[r2SCAN meta-GGA] melt-quenched amorphous InGaZnO4 (quench rate 3 K/ps), O atom (bonded to 1 In, 1 Ga and 2 Zn; 3.44 Å from the defect) at an O vacancy (charge +2; the missing O was bonded to 2 Ga and 1 Zn; nearest metals Ga at 1.9 Å, Zn at 1.9 Å, Ga at 2.0 Å, Zn at 3.2 Å and Zn at 3.3 Å) (remark: such values missed their lab check; a learned potential made the glass): ¹⁷O QCC (C_Q) = 2.69 MHz, η (EFG) = 0.89